First-principles data

W-Mo compound WMo2 in P-3m1, (0001)-plane biaxial strain: +1%, cell clamped out of plane by EAM (force field) → wavenumber of the lowest-lying optical phonon at the Brillouin zone centre (negative if imaginary) 155.3 1/cm
B3P2As in I-4m2, +0.5% uniaxial strain along [100] by r2SCAN → wavenumber of the lowest-lying optical phonon at the Brillouin zone centre (negative if imaginary) 220.6 1/cm
germanium nitride in P31c by PBE → wavenumber of the lowest-lying optical phonon at the Brillouin zone centre (negative if imaginary) 112.0 1/cm, relative permittivity ε_r (electronic contribution, averaged over directions) 5.268
NaAuH2O2 in Pm by SevenNet-l3i5 (machine-learned potential) (remark: doubtful: it relaxed to a cell whose proportions differ from the given one's by over 8%) → wavenumber of the lowest-lying optical phonon at the Brillouin zone centre (negative if imaginary) -110.5 1/cm